Computed values

lithium niobate-type ZnGeO$_{3}$, (11$\bar{2}$0) surface, thickness t = 10.2 Å by GGA-PBE → surface energy per unit area 1.03 J m-2
WTa$_{3}$N$_{4}$ (Imm2, no. 44) by MACE-MPA-0 (machine-learned potential) → heat of formation -0.87 eV/atom